First-principles data

molybdenum (Mo) (#229), vacancy-mediated sodium diffusion, substitutional on the Mo site, paired with V_Mo by RPBE on r2SCAN geometries (remark: the same calculation in r2SCAN missed its lab check on differences between solutes) => activation energy of diffusion with equilibrium vacancies 3.71 eV, extrinsic diffusion activation energy (fixed vacancy concentration) 0.92 eV
RuTi (#221), vacancy-mediated tungsten diffusion, at a Ti lattice site with a paired Ti vacancy, rich limits bounded by the pure elements or by spontaneously forming vacancies, no competing compounds included by PBEsol on r2SCAN geometries (remark: the same calculation in r2SCAN missed its lab check; diffusion in real samples may be far faster) => E_a for diffusion, equilibrium c_v, Ru-rich 5.70 eV, E_a for diffusion, equilibrium c_v, Ti-rich 7.21 eV